With PET-MAD-S 1.6 (machine-learned potential), we obtain for Pd₈Sn₃Pb (Pm) a shear sound speed (polycrystalline) of 1.470 km s⁻¹ and a Debye temperature (elastic) of 192.1 K.